DFT results

With PBEsol, we obtain for GaAlSe3 [Cm] an average Se-site bond length (first coordination sphere) of 2.521 Å.
Calculations on TaVSe5 [Pm] with PBEsol yield an average Se-site bond length (first coordination sphere) of 2.526 Å.